Calculated properties

CaZn2Si2 [I4/mmm], r2SCAN-optimized geometry
functional: LAK + Boltzmann transport with a constant mean free path
remark: the same calculation in r2SCAN missed its lab check
Hall carrier concentration n_H at 295 K (from the magnitude of the mean R_H): 1.82 ×10²² cm⁻³
Hall mobility at 295 K normalized to a 1 nm mean free path: 1.22 cm²/(V s)

(0001) face of beta-Si3N4 carrying 6.0 NH2 sites and 6.0 NH sites per nm², band of the N-H stretch of hydrogen-bonded NH bonded to two Si (the higher in wavenumber of 2 such; one mode per cell) at the reacting site after the step N-H* + Si(nPr)Cl3 → N-Si(nPr)Cl2* + HCl, A_cell = 1.5 nm²
functional: r²SCAN+rVV10
remark: the product may have lower forms
average length of the stretching bonds: 1.025 Å
Cartesian force constant of the bonded pair projected onto the bond axis: 36.4 eV/Å²
hydrogen-bonded H···N separation: 2.13 Å

the third intermediate in the aqueous cleavage of the Si-Si bond of SiH2(OH)-Si(SiH3)2GeH3 (a cluster model of SiGe) by HF2⁻, 3 further explicit waters, etchant at 1 mol/L, associative path; at this point: with the bond broken and a new group on the center
functional: B3LYP-D4/C-PCM
r(Si–Si_leaving): 4.776 Å
internuclear separation R(Si–F) of the new bond: 1.631 Å
angle subtended at the central atom by the added group and the leaving group: 144 deg

RhAl (rhodium aluminide) [Pm-3m], Rh-rich by 0.2 at.%
functional: RPBE + dilute-defect thermodynamics
remark: the same calculation in r2SCAN missed its lab check on diffusion in compounds
effective activation energy for Al vacancy-mediated diffusion at 300 °C (formation + migration): 1.94 eV
effective activation energy for Rh vacancy-mediated diffusion at 300 °C (formation + migration): 4.68 eV
Arrhenius activation energy of Al antisite-vacancy pair diffusion at 300 °C, including defect formation and migration: 8.87 eV
Arrhenius activation energy of Rh antisite-vacancy pair diffusion at 300 °C, including defect formation and migration: 2.78 eV
effective activation energy for divacancy-mediated diffusion at 300 °C (formation + migration): 3.51 eV
Arrhenius activation energy of diffusion by Rh interstitials at 300 °C, including defect formation and migration: 6.24 eV

the aqueous reaction HF + Si(OH)3(OSiF2(OH)) → SiF2(OH)2 + SiF(OH)3, undissociated molecules at 1 mol/L in pure water, no explicit solvent
functional: LC-ωPBE-D3(BJ)/SMD//B3LYP-D4
remark: checked against only a few measurements; the continuum hydrates HF too weakly
G(products) − G(reactants) at 25 °C: -33.9 kJ/mol

a-Al2O3 slab with 7.2 surface OH per nm², reaction Mo(CO)6 → Mo(CO)5* + CO at a full inhibitor layer of (dimethylamino)trimethylsilane (bound by SiMe3(NMe2) + H* → SiC3H9* + C2H7N; 2.7 per nm²), slab cell with a surface area of 1.11 nm²
functional: ωB97M-V//r²SCAN+rVV10
remark: not checked against measurements; one patch of a glass that a learned potential made; the slab has a lower form
reaction energy from the separated reactants to the adsorbed products: 1.21 eV

Ir(111) with a quarter monolayer of O adsorbed at fcc hollows in a (2×2) pattern, C atom (in CO; bonded to O, and to Ir of the surface; one of 2 alike) of reacted W(CO)6 (split into C4O4W (on Ir and O) and 2 × CO (on Ir)), coverage = 0.98/nm2
functional: r²SCAN ΔSCF on r²SCAN+rVV10 geometries
remark: its lab check passed, but had no case like this; other products may be lower
C 1s BE (vs. E_F, one-point calibration to experiment): 286.11 eV

H interstitial solute at the 70° (10 -6 -4 1)/(8 -6 -2 -9) asymmetric GB in hcp-Ru, site no. 80 of 112 in order of increasing energy from a machine-learning potential, 0.99 solutes per nm²
functional: DFT-r2SCAN
remark: not checked against measurements
ΔE_seg (reference: solute at its most stable site in bulk Ru, negative = favourable): 0.32 eV

H interstitial near the amorphous HfO2/amorphous InGaZn4O7 interface, 4.7 Å from interface 1 in a-HfO2, bonded to 1 O for q = +1 and to 3 Hf for q = -1
functional: DFT-HSE06
remark: one site in one model; one charge is only metastable; this method missed its lab check
+1/0 trap level above the valence band edge of amorphous InGaZn4O7: 6.72 eV
E_C − E_t (+1/0, a-InGaZn4O7): -4.25 eV
+1/0 trap level above the valence band edge of amorphous HfO2: 6.56 eV
E_C − E_t (+1/0, a-HfO2): -1.01 eV
+1/-1 trap level above the valence band edge of amorphous InGaZn4O7: 3.98 eV
E_C − E_t (+1/-1, a-InGaZn4O7): -1.51 eV

the gas-phase silylation Al(CH3)2Cl + SiHCl3 → Al(SiCl3)(CH3)Cl + CH4
functional: ωB97X-D3(BJ)
S(TS) − S(separated reactants) at 298 K and 1 bar on the singlet spin surface: -163.0 J/(mol K)
ZPE correction to the singlet barrier height measured from the isolated reactants: -0.7 kJ/mol

Co [P63/mmc], cleavage through a sheet of Ti on Co sites in the (0001) plane, 4.78 Ti per nm² or 1 per 4 primitive cells of the plane, neutral cell, cut between atomic planes 1.98 Å apart
functional: RPBE on rescaled PBEsol geometries
remark: the same calculation in PBEsol missed its lab check
E_seg per Ti atom (bulk → relaxed cleavage surface, negative values weaken cohesion): -0.06 eV
relative change in relaxed work of separation with respect to the pure crystal: -1.2 %

the reaction SiH3Br* → SiH3* + Br* on Si-terminated tetragonal WSi2(112)
functional: harmonic transition-state theory on RPBE//rev-vdW-DF2
remark: the reactant is unbound in this method, so this means little
base-10 logarithm of the forward reaction rate constant in s⁻¹ at 200 °C: 8.5
base-10 logarithm of the forward reaction rate constant in s⁻¹ at 300 °C: 9.0
base-10 logarithm of the forward reaction rate constant in s⁻¹ at 400 °C: 9.4

C [Fd-3m], Sc on C's site, in its lowest form at each charge
functional: DFT-HSE06
relaxation volume in charge state 0: 12.8 Å³
(dE_f/dε_∥)_min over orientations, (001) biaxial strain, tension positive, q = 0: -707 meV/%
(dE_f/dε_∥)_max over orientations, (001) biaxial strain, tension positive, q = 0: -641 meV/%
strain derivative of the defect formation energy for uniaxial stress along [110] (tensile strain positive), charge state 0, minimum over defect orientations: -486 meV/%
strain sensitivity of the defect formation energy under [110] uniaxial tensile stress, signed maximum over orientations (q = 0): -214 meV/%

added Ru atom in a-Ga2O3, Fermi level at the middle of the band gap
functional: PBEsol on r²SCAN geometries
remark: not checked against measurements; a learned potential made the glass
preferred charge state: 3 e

gas-phase reaction TaCp(CO)4 → Ta(CO)4 + Cp
functional: ωB97M(2)//PBE0-D3(BJ)
remark: not checked against measurements
ΔH_r(T = 298 K): 554.6 kJ/mol

bare CoSi2(111), ending in a Si-Co-Si trilayer, N atom (in C2H8NSi; bonded to 2 C and Si, and to Si of the surface) of reacted SiH3(NMe2) (split into C2H8NSi (on Co and Si) and H (on Co and Si)), coverage 0.91 per nm²
functional: RPBE ΔSCF on r²SCAN+rVV10 geometries
remark: not checked against measurements; other products may be lower
core-level N 1s binding-energy shift (relative to N bonded to 2 C and Si in gaseous SiH3(NMe2), after adding the adsorbate-free surface's work function): 0.11 eV

2L BN (parallel stacking, Ab Bc → Ab Ca sliding), in-plane lattice strained +4% along both axes, site letters run upward, cations lowercase and anions uppercase
functional: HSE06-D3(BJ) on r²SCAN+rVV10 geometries
remark: not checked against measurements
change in the electrostatic potential offset (upper vacuum plateau minus lower): -269.4 mV
reversible 2D polarisation P_⊥ (half the absolute change in perpendicular dipole moment per unit area): 1.193 pC/m

Cu (copper) [Fm-3m], vacant Cu lattice site at the 1/2⟨110⟩ pure edge dislocation, b = 1/2⟨110⟩, line direction ⟨112⟩, slip plane (111), defect spacing of 8.7 Å along the line
functional: r²SCAN on PBEsol geometries
remark: this method missed its lab check
dislocation binding energy E_b (E_b > 0 means attraction): 0.32 eV

monoclinic zirconium oxide, As at the Zr position (As_Zr), charge 0, spin 1/2, about C1 symmetry, nucleus: As with 4 O at 1.78 to 2.15 Å, part of the defect and with the most spin
functional: r²SCAN on HSE06 geometries
remark: this charge is never the stable one; the isotropic part lacks core polarization; in a test radical the isotropic part was over 25% off the all-electron value
⁷⁵As isotropic hyperfine coupling constant a_iso: 4406 MHz
⁷⁵As anisotropic HFCC (A∥ − A_iso)/2: 89.1 MHz

cubic zinc(II) selenide, Si at the Zn position (Si_Zn)
functional: r²SCAN with HSE06 band edges
remark: a charge may not be stable; such peaks were too low in GaN
peak photon energy emitted if hole capture by the +1 charge state is radiative: 1.02 eV

clean (100) surface of silicon with p(2×2) ordering of buckled dimers, Cl atom (bonded to Si, and to Si of the surface) of intact adsorbed SiMe3Cl, coverage = 0.85/nm2
functional: r²SCAN+rVV10
remark: at best metastable, as a reacted form is lower
d(Cl–Si): 2.17 Å
distance from adsorbate Cl to the bonded surface Si atom: 2.44 Å
height z (z = 0 at the top heavy atom of the adsorbate-free surface): 1.5 Å

slab model of the tetragonal HfO2 (101) surface (P42/nmc, free-standing, 5 cation layers), orientation given for a 3.6 × 3.6 × 5.2 Å bulk cell, each surface carrying 1 adsorbed HF per 45 Å²
functional: LDA on r²SCAN+rVV10 geometries
remark: not checked against measurements; sensitive to the arrangement of H
size of the vacuum-level shift from one face to the other: 0.00 eV

isolated system of one neutral carbon atom and one neutral vanadium atom, lowest electronic state found, classical scattering, repulsive part of the potential, C projectile on a stationary V target, lab-frame energy
functional: scalar-relativistic r²SCAN
remark: not checked against measurements
elastic stopping cross section at 124 eV: 70.6 eV Å²
elastic stopping cross section at 371 eV: 124 eV Å²
elastic stopping cross section at 1236 eV: 183 eV Å²
elastic stopping cross section at 3707 eV: 219 eV Å²

BCl3 adsorption on fluorinated bixbyite In2O3(111), bridging F coverage 3.4 nm⁻², molecular adsorption, coverage 0.56 nm⁻²
functional: HSE06-D3//r²SCAN+rVV10
remark: not checked against measurements
E_ads (negative for stable adsorption): -2.34 eV